Computed values

Li2O [Fm-3m] by DFT (r2SCAN) => density 2.08 g/cm³, cohesive energy 3.98 eV/atom [measured: density = 2.01 g/cm³ (fluorite, X-ray), cohesive energy = 279.7 kcal/mol (experimental atomization energy per formula unit)]
RbNa2Au3Bi2 [R-3m] by r²SCAN+rVV10 => density 8.63 g/cm³, energy above competing phases 12 meV/atom, cohesive energy 2.81 eV/atom
Cu2GeS2Te [Cc] by DFT (r2SCAN) => density 5.20 g/cm³, energy above competing phases 22 meV/atom, cohesive energy 3.61 eV/atom
cinnabar (HgS) [P3_221] by r²SCAN+rVV10 => density 8.11 g/cm³, energy above competing phases -158 meV/atom, cohesive energy 2.15 eV/atom [measured: density = 8.09 g/cm³ (cinnabar); HgS (phase not stated): cohesive energy = 95 kcal/mol]